Computed values

At the v2-sregTM level, Ti6NiPt (space group Pm-3) (1 + 1 superlattice) shows a density of states within about 0.4 eV of the Fermi level of 1.262 states/eV per atom.
According to DFT-r2SCAN, IrPb2 (space group Fm-3m) has a density of states within about 0.4 eV of the Fermi level of 0.420 states/eV per atom.
At the r2SCAN+rVV10 level, Hf3Zr3CN (space group P3) (1 + 1 superlattice) shows a density of states within about 0.4 eV of the Fermi level of 0.668 states/eV per atom.
At the DFT (LDA) level, Ti2Ta2GeSi (space group P4mm) shows a density of states within about 0.4 eV of the Fermi level of 0.624 states/eV per atom.
According to DFT-r2SCAN, YNi2Si2 (space group P4/nmm) has a density of states within about 0.4 eV of the Fermi level of 0.488 states/eV per atom.
At the TM level, Au4In4SnBi (space group P3m1) (1 + 1 superlattice) (remark: doubtful: differences from other cells or methods may come from unequal k-meshes, smearings or other settings) shows a density of states within about 0.4 eV of the Fermi level of 0.438 states/eV per atom.
At the DFT-HSE06 level, Sc2CuAl3 (space group P3m1) shows a density of states within about 0.4 eV of the Fermi level of 0.447 states/eV per atom.
According to WC, Ta2WAl (space group P4/mmm) has a density of states within about 0.4 eV of the Fermi level of 0.591 states/eV per atom.
At the rVV10 level, TaNbSe2S2 (space group Cm) (1 + 1 superlattice) shows a density of states within about 0.4 eV of the Fermi level of 0.531 states/eV per atom.
According to r2SCAN+rVV10+SOC, NbMoW6 (space group Pmmm) (1 + 1 superlattice) has a density of states within about 0.4 eV of the Fermi level of 0.401 states/eV per atom.
At the DFT (LDA) level, MoCr5Al2 (space group P-4m2) shows a density of states within about 0.4 eV of the Fermi level of 0.654 states/eV per atom.
According to DFT-HSE06, TaWRh4Ni2 (space group Cm) (2 + 2 superlattice) has a density of states within about 0.4 eV of the Fermi level of 0.446 states/eV per atom.
According to mBEEF, Pd2CuNiIn4Bi2 (space group P3m1) (1 + 1 superlattice) has a density of states within about 0.4 eV of the Fermi level of 0.418 states/eV per atom.
According to MS2, ScNi4Zn (space group F-43m) has a density of states within about 0.4 eV of the Fermi level of 0.657 states/eV per atom.
At the OFR2 level, Sc2Rh4Ni2BC (space group P4/mmm) (2 + 2 superlattice) shows a density of states within about 0.4 eV of the Fermi level of 0.445 states/eV per atom.
According to MS-B86bl, Nb5RuSi2 (space group P-4m2) has a density of states within about 0.4 eV of the Fermi level of 0.515 states/eV per atom.
According to DFT (LDA), Ca3Zn (space group P4/mmm) has a density of states within about 0.4 eV of the Fermi level of 0.895 states/eV per atom.
At the DFT-r2SCAN level, SnMoO4 (space group I4_1md) shows a density of states within about 0.4 eV of the Fermi level of 0.157 states/eV per atom, a spin polarisation near the Fermi level of 99.40 % and a largest spin moment on one atom of 1.774 μB.
According to DFT-PBEsol, Ni3Si (space group Pm-3m) has a density of states within about 0.4 eV of the Fermi level of 0.627 states/eV per atom.
At the WC level, LaScAl4 (space group F-43m) (1 + 1 superlattice) shows a density of states within about 0.4 eV of the Fermi level of 0.623 states/eV per atom.
According to MS2, Ni4GeSi (space group P4/mmm) has a density of states within about 0.4 eV of the Fermi level of 0.423 states/eV per atom.
According to AM05, NiAgIn4 (space group P4/mbm) (2 + 2 superlattice) has a density of states within about 0.4 eV of the Fermi level of 0.436 states/eV per atom.
At the DFT-PBEsol level, HfZrGa2Sn4 (space group Cmme) (2 + 2 superlattice) shows a density of states within about 0.4 eV of the Fermi level of 0.590 states/eV per atom.
According to DFT-PBEsol, ZrCuGeP (space group P4/nmm) has a density of states within about 0.4 eV of the Fermi level of 0.183 states/eV per atom.
At the rMS-RPBEl level, CoZnSn (space group Amm2) shows a density of states within about 0.4 eV of the Fermi level of 0.602 states/eV per atom.
At the WC level, WC-type TaC shows a density of states within about 0.4 eV of the Fermi level of 0.752 states/eV per atom.
At the DFT-PBEsol level, W2CoIr (space group Pmma) (2 + 2 superlattice) shows a density of states within about 0.4 eV of the Fermi level of 0.783 states/eV per atom.
According to v2-sregTM, Au2In3 (space group P-3m1) has a density of states within about 0.4 eV of the Fermi level of 0.371 states/eV per atom.
According to HLE17, Ti2TaVN2 (space group P4mm) has a density of states within about 0.4 eV of the Fermi level of 0.587 states/eV per atom.
At the DFT-PBEsol level, HfZrNi2Au2Al2 (space group P3m1) (1 + 1 superlattice) shows a density of states within about 0.4 eV of the Fermi level of 0.470 states/eV per atom.
According to r2SCAN+SOC, DyCuOSe (space group P4/nmm) has a density of states within about 0.4 eV of the Fermi level of 0.580 states/eV per atom, a largest spin moment on one atom of 4.711 μB and a largest orbital moment on one atom, in size of 0.634 μB.
At the r2SCAN-L level, hcp Ag shows a density of states within about 0.4 eV of the Fermi level of 0.276 states/eV per atom.